## molybdenum diboride (space group No. 194), lattice parameters set to CrB2 values
r2SCAN meta-GGA results
density of states within about 0.4 eV of the Fermi level: 0.195 states/eV per atom

## Sc3RuPt2 (space group No. 123)
rev-vdW-DF2 results
density of states within about 0.4 eV of the Fermi level: 0.445 states/eV per atom

## LuSc2Sn3O6 (space group No. 12)
rVV10 results
density of states within about 0.4 eV of the Fermi level: 0.123 states/eV per atom

## Sn5GeSi3C3 (space group Cm), +2% biaxial strain in the (010) plane
vdW-DF3-opt1 results
density of states within about 0.4 eV of the Fermi level: 0.135 states/eV per atom